hybrid DFT (HSE06) gives stannite-type InZn2CuS4 a complexity factor of the holes in HSE06 of 2.7, a hole mass in HSE06, in the lightest direction of 0.81 mₑ, a hole mass in HSE06, in the heaviest direction of 0.97 mₑ, a least vertical distance from the holes' band to the next, near its edge, in HSE06 of 0.00 eV, an assured complexity factor of the holes in HSE06 of 2.7 and an assured density-of-states mass of the holes in HSE06 of 1.64 mₑ.
DFT (r2SCAN) gives the (01-12) facet of rubidium scandium vanadium oxide (Rb3ScV2O8) [P-3m1] a surface energy of 0.46 J/m².
r2SCAN+U+rVV10 predicts that sodium hexachloromolybdate(III) [P-31c] has a shear modulus of 9 GPa and a Young's modulus of 24 GPa.
DFT (r2SCAN) predicts that ordered K0.5Li0.5F [C2/c] has an electronic permittivity by r2SCAN of 1.92.
DFT (r2SCAN) gives Br in an interstitial position in hafnium molybdenum carbide (Hf3MoC4) [R-3m] (remark: with one C atom pushed out of its site) a volume that one added Br atom takes up of 30.9 Å³.
DFT (r2SCAN) gives the (111) facet of calcium gallate [P2_1/c] a surface energy of 1.26 J/m².
G0W0 from r2SCAN gives ordered ZnSiAs1.5P0.5 [C2] a calculated band gap by G0W0 of 1.93 eV.
r2SCAN+rVV10, without spin-orbit coupling, averaged at 300 K, over all directions predicts that cesium lanthanum cadmium sulfide (CsLaCdS3) [Cmcm] has a mean hole mass of 2.95 mₑ.
DFT (r2SCAN) predicts that Th2MgGe2 [P4/mbm] has a density of 8.64 g/cm³, an energy above competing phases of 76 meV/atom, a cohesive energy of 4.94 eV/atom and a states at Fermi level of 0.68 per eV per atom.
r2SCAN+rVV10 predicts that WO9S2 [P2_1/c] has a shear modulus of 12 GPa and a Young's modulus of 30 GPa.
r2SCAN+rVV10 gives ZnBa2TeO6 [C2/m] a volume of 13.9 Å³ per atom.
hybrid DFT (HSE06) predicts that aluminum orthophosphate [P2_1] has a calculated band gap of 7.44 eV. Experimentally, AlPO4 (phase not stated) has an optical gap of 8.1 eV.
DFT (r2SCAN) gives the (10-1) facet of strontium aluminate [P2_1] an adsorption energy of whole H2 in r2SCAN of -0.12 eV.
DFT (r2SCAN) gives LaCu6 [P21/c] an energy of formation of -0.11 eV per atom.
r2SCANh gives NbCu16P15N32 [I-4] an energy of formation of -0.32 eV per atom.
DFT (r2SCAN) predicts that samarium palladium germanide (Sm3Pd2Ge3) [Cmcm] has an energy of formation of -1.01 eV per atom.